DD-r2SCAN run on diamond cubic Si (Fd-3m), Ge on Si's site next to interstitial Cu, net spin 0 μB at charge +1 and 1 μB at charge 0 (remark: such values missed their lab check) finished: emission linewidth at 0 K for electron capture by the +1 charge state = 0.04 eV, full width at half maximum of the emission band at 0 K for hole capture at charge 0 = 0.04 eV
DFT-r2SCAN run on C (Fd3̄m, No. 227), Li_C defect, total magnetic moment 3 μB for q = 0 and 2 μB for q = -1 (remark: the spin is unsure; such values missed their lab check) finished: full width at half maximum of the emission band at 0 K for hole capture at charge -1 = 0.26 eV